{"formula": "D019 Ir3W", "case": "Au substitutional on Ir (Au_Ir), 1/18 substitution", "xc": "DFT-PBEsol", "density of states within about 0.4 eV of the Fermi level [states/eV per atom]": 0.599}
{"formula": "FeCo3", "sg": "P-3m1", "case": "(10-10) surface, 8.5 Å film", "xc": "DFT-PBEsol", "remark": "doubtful", "work function [eV]": 4.83}
{"formula": "In4CuY5 (110) surface", "sg": "No. 123", "case": "7.4 Å slab", "xc": "WC", "work function [eV]": 3.15}
{"formula": "CaSb2F12", "case": "neutral F vacancy (V_F) (site 1 of 6) in a sheet, 30-atom simulation cell", "xc": "SOGGA", "theoretical widest gap near the Fermi level [eV]": 2.190, "theoretical gap between filled and empty levels [eV]": 0.739}
{"formula": "AuPdLaCa", "sg": "No. 216", "xc": "DFT-PBEsol", "volume [Å³ per atom]": 23.4}
{"formula": "Al6Cu2MoNb3", "sg": "No. 156", "xc": "DFT-HSE06", "density of states within about 0.4 eV of the Fermi level [states/eV per atom]": 0.234}
{"formula": "Sn3PtRh2La3", "sg": "No. 189", "xc": "PBEsol+DMFT", "largest lasting moment of a d shell in the paramagnet [μB]": 0.061, "largest instantaneous moment of a d shell [μB]": 1.177, "mass enhancement of the quasiparticles": 1.040}
{"formula": "NiFe2W (100) surface", "sg": "No. 119", "case": "7.2 Å slab", "xc": "DFT-PBEsol", "work function [eV]": 4.75}